crystal  functional  nearest-neighbour distance to Se at the preferred adsorption site [Å]  adatom height at the lowest-energy site, relative to the outermost atom of the clean surface [Å]  Bader charge at the most stable site [e]  adatom local spin magnetic moment, magnitude, by Hirshfeld analysis at the energetically most favorable site [μB]
isolated Pd adatom on a 1T-PtSe₂ monolayer  r2SCAN+rVV10  2.52  1.39  0.13  0.00